## zirconium monogermanide (space group Cmcm)
DFT-r2SCAN results
density of states N(E) averaged over approximately E_F ± 0.4 eV: 0.366 states/eV per atom

## Cd5HgS3Se3 (space group P3m1), substitutional Mn impurity at the Cd site (site 1 of 5), 1 in 15
DFT-r2SCAN results
total spin moment per cell: 5 Bohr magnetons
largest local magnetic moment (spin contribution): 4.410 Bohr magnetons